Calculated properties

Task: estimate the r²SCAN result for BiScO3 (R3c, #161).
Answer: minimum Sc–O interatomic distance 2.05 Å and minimum Bi–O interatomic distance 2.26 Å

Task: estimate the r²SCAN+rVV10 result for Ba2GeTe2Se2 (P2_1/m, #11).
Answer: minimum Ge–Se interatomic distance 2.36 Å, minimum Ge–Te interatomic distance 2.57 Å and minimum Ba–Se interatomic distance 3.30 Å

Task: estimate the r²SCAN+rVV10 result for Ca3Se2S (Immm, #71).
Answer: minimum Ca–S interatomic distance 2.86 Å and minimum Ca–Se interatomic distance 2.92 Å

Task: estimate the r²SCAN result for Na2Si2O5 (P2_1/c, #14).
Answer: minimum Si–O interatomic distance 1.58 Å and minimum Na–O interatomic distance 2.29 Å

Task: estimate the r²SCAN+rVV10 result for MgGa2SnAs4 (I-42m, #121).
Answer: minimum Ga–As interatomic distance 2.47 Å, minimum Mg–As interatomic distance 2.57 Å and minimum Sn–As interatomic distance 2.60 Å

Q: What does r²SCAN+rVV10 give for LiTcO4·3H2O (P6_3mc, #186)?
A: The minimum O–H interatomic distance is 0.97 Å, the minimum Tc–O interatomic distance is 1.70 Å and the minimum Li–O interatomic distance is 2.11 Å.

Task: estimate the r²SCAN+rVV10 result for NiBi2 (C2/m, #12).
Answer: minimum Ni–Ni interatomic distance 2.61 Å and minimum Ni–Bi interatomic distance 2.71 Å

Task: estimate the r²SCAN result for Bi3ZrNbO9 (P2_1, #4).
Answer: minimum Nb–O interatomic distance 1.83 Å, minimum Zr–O interatomic distance 1.98 Å and minimum Bi–O interatomic distance 2.15 Å

Q: What does r²SCAN+U give for Co2(TeO3)F2 (Pnma, #62)?
A: The minimum Te–O interatomic distance is 1.87 Å, the minimum Co–O interatomic distance is 2.03 Å and the minimum Co–F interatomic distance is 2.09 Å.

Task: estimate the r²SCAN result for cubic double perovskite Ba2ZnReO6.
Answer: minimum Re–O interatomic distance 1.93 Å, minimum Zn–O interatomic distance 2.13 Å and minimum Ba–O interatomic distance 2.87 Å

Task: estimate the r²SCAN result for Ba3Er4O9 (R32, #155).
Answer: minimum Er–O interatomic distance 2.18 Å and minimum Ba–O interatomic distance 2.68 Å

Q: What does r²SCAN give for Y2Rh3Si5 (C2/c, #15)?
A: The minimum Rh–Si interatomic distance is 2.36 Å and the minimum Y–Si interatomic distance is 2.98 Å.

Task: estimate the r²SCAN result for chalcopyrite-type LiPN2.
Answer: minimum P–N interatomic distance 1.64 Å and minimum Li–N interatomic distance 2.09 Å

Q: What does r²SCAN give for RbY(SeO3)Cl2 (P-1, #2)?
A: The minimum Se–O interatomic distance is 1.68 Å, the minimum Y–O interatomic distance is 2.28 Å, the minimum Y–Cl interatomic distance is 2.64 Å and the minimum Rb–O interatomic distance is 3.00 Å.

Task: estimate the r²SCAN+rVV10 result for AgTaO(SeO3)2 (Cmcm, #63).
Answer: minimum Se–O interatomic distance 1.66 Å, minimum Ta–O interatomic distance 1.93 Å and minimum Ag–O interatomic distance 2.42 Å

Q: What does r²SCAN give for LaCrO4(OH) (P2_1/c, #14)?
A: The minimum O–H interatomic distance is 0.97 Å, the minimum Cr–O interatomic distance is 1.61 Å and the minimum La–O interatomic distance is 2.45 Å.

Q: What does r²SCAN give for AgRu(SO4)2 (C2/m, #12)?
A: The minimum S–O interatomic distance is 1.44 Å, the minimum Ru–O interatomic distance is 2.04 Å and the minimum Ag–O interatomic distance is 2.42 Å.

Task: estimate the r²SCAN result for B20 CrSi.
Answer: minimum Cr–Si interatomic distance 2.34 Å

Task: estimate the r²SCAN result for GaAlS3 (Cc, #9).
Answer: minimum Al–S interatomic distance 2.18 Å and minimum Ga–S interatomic distance 2.20 Å

Q: What does r²SCAN+U give for ordered Rb0.5Na3.5CoO3 (C2/m, #12)?
A: The minimum Co–O interatomic distance is 1.83 Å, the minimum Na–O interatomic distance is 2.23 Å and the minimum Rb–Na interatomic distance is 3.11 Å.

Task: estimate the r²SCAN result for Gd3Bi5O12 (I-43m, #217).
Answer: minimum Bi–O interatomic distance 2.07 Å and minimum Gd–O interatomic distance 2.30 Å

Task: estimate the r²SCAN result for anhydrite III (CaSO4) (P6_422, #181).
Answer: minimum S–O interatomic distance 1.48 Å and minimum Ca–O interatomic distance 2.38 Å

Task: estimate the r²SCAN result for parakeldyshite (Na2ZrSi2O7).
Answer: minimum Si–O interatomic distance 1.60 Å, minimum Zr–O interatomic distance 2.06 Å and minimum Na–O interatomic distance 2.37 Å

Task: estimate the r²SCAN result for LaCrN3 (C2/c).
Answer: minimum Cr–N interatomic distance 1.63 Å and minimum La–N interatomic distance 2.42 Å

Q: What does r²SCAN+rVV10 give for MgZnSe2 (Pna21)?
A: The minimum Zn–Se interatomic distance is 2.45 Å and the minimum Mg–Se interatomic distance is 2.56 Å.

Task: estimate the r²SCAN result for CuCN2 (Cmcm, #63).
Answer: minimum C–N interatomic distance 1.23 Å and minimum Cu–N interatomic distance 2.00 Å

Task: estimate the r²SCAN result for Y6N5 (C2/m).
Answer: minimum Y–N interatomic distance 2.35 Å

Task: estimate the r²SCAN result for ThCF (C2/m, #12).
Answer: minimum C–C interatomic distance 1.44 Å, minimum Th–C interatomic distance 2.37 Å and minimum Th–F interatomic distance 2.52 Å

Q: What does r²SCAN give for Ca2B2O5 (P212121)?
A: The minimum B–O interatomic distance is 1.35 Å and the minimum Ca–O interatomic distance is 2.31 Å.

Q: What does r²SCAN give for Mg4Sb2O9 (P-3c1, #165)?
A: The minimum Sb–O interatomic distance is 1.93 Å and the minimum Mg–O interatomic distance is 2.05 Å.

Q: What does r²SCAN+rVV10 give for Sr4BiAsO (I4mm, #107)?
A: The minimum Sr–O interatomic distance is 2.46 Å, the minimum Sr–As interatomic distance is 3.11 Å and the minimum Sr–Bi interatomic distance is 3.39 Å.

Task: estimate the r²SCAN result for Ba2Zr6O13 (C2/m, #12).
Answer: minimum Zr–O interatomic distance 1.95 Å and minimum Ba–O interatomic distance 2.82 Å